DFT results

| formula | system | method | remark | defect-induced band shift relative to the Fermi level in cation plane 1 [eV] | defect-induced band shift relative to the Fermi level in cation plane 2 [eV] | defect-induced band shift relative to the Fermi level in cation plane 3 [eV] | defect-induced band shift relative to the Fermi level in cation plane 4 [eV] | defect-induced band shift relative to the Fermi level in cation plane 5 [eV] | defect-induced band shift relative to the Fermi level in cation plane 6 [eV] |
|---|---|---|---|---|---|---|---|---|---|
| a shorted capacitor of wurtzite Al0.67Sc0.33N (0001) between Ru-ended RuAl(001) electrodes | 8 cation planes thick, ordered alloy with zigzag chains of the rarer cation, CsCl-type RuAl strained to fit the film, abrupt single-domain model, polarized from bottom to top, with one N moved from the film's outermost layer into the electrode at the bottom interface, one per 83 Å², neutral cell, planes counted from the interface that the polarization points away from | r²SCAN+rVV10 | not checked against measurements; the electrode is strained by up to 5.5% | -0.06 | 0.01 | 0.03 | 0.04 | 0.03 | 0.02 |